Computed values

[r²SCAN+rVV10] shorted metal-ferroelectric-metal structure of Pca2_1 Hf0.5Zr0.5O2(001) with W(110) as top and bottom electrodes, 8 cation planes, ordered alloy film, bcc W strained in-plane to the film, monodomain with abrupt interfaces, P from cubic fluorite, up-polarized (bottom to top), one interstitial H between planes 4 and 5 of cations from the bottom, density one per 79 Å², neutral cell, planes numbered from the interface P points away from (remark: not checked against measurements): band shift due to the defect at cation plane 7, relative to EF = -0.16 eV, band shift due to the defect at cation plane 8, relative to EF = 0.00 eV
[r²SCAN+rVV10] shorted metal-ferroelectric-metal structure of Pca2_1 Hf0.5Zr0.5O2(001) with V(110) as top and bottom electrodes, 8 cation planes thick, ordered alloy, bcc V strained to fit the film, abrupt single-domain model, polarization counted from cubic fluorite, polarized from bottom to top, with one O moved from the film's outermost layer into the electrode at the bottom interface, one per 79 Å², neutral cell, planes counted from the interface that the polarization points away from (remark: not checked against measurements): band shift due to the defect at cation plane 7, relative to EF = -0.01 eV, band shift due to the defect at cation plane 8, relative to EF = -0.01 eV